Simulation summary

[PBE] face-centered cubic elemental ruthenium: density of states within about 0.4 eV of the Fermi energy = 1.121 states/eV per atom